formula, space group, system, functional, remark, surface energy [J/m2]
(0001) ilmenite-type SnMgO3 surface, "R-3, no. 148", 18.6 Å thick, SevenNet-l3i5 (machine-learned potential), -, 0.84
InGaAlN3, P21, "(100) surface, 9.8 Å film", revPBE+D3(BJ), doubtful: it includes the strain energy of another functional's geometry, 2.14
(010) AlScInYN4 surface, "Cm, no. 8", 3.5 Å thick, PBE, -, 1.05
Ba2CuO3, Immm, "(001) surface, 19.4 Å film", MACE-MPA-0 (machine-learned potential), -, 0.42